Crystal & Space group & Case & Theory & Result \\
\hline
K5F4Cl & R-3m & V_Cl^{0}, 40-atom host supercell, chemical potentials taken from the elemental phases & r²SCAN+rVV10 & formation energy E_f 4.99 eV \\
Mg3Sc3CuGe2 & P31m & Sb_Ge, 1 in every 6 substituted & r²SCAN-L & DOS near EF (about ±0.4 eV) 0.539 states/eV per atom \\